When ζ-Nb2O5 (+0.8% uniaxial strain parallel to [010]) is calculated with PBEsol (remark: doubtful), the hole mass (harmonic mean over directions) is 2.657 m_e.